{"compound": "CdHg5Se2Te4", "space_group": "C2", "method": "Stillinger-Weber (force field)", "bulk modulus [GPa]": 45}
{"compound": "SrB2ZrS3O3", "space_group": "P1", "method": "PBE0-1/3", "bulk modulus [GPa]": 60}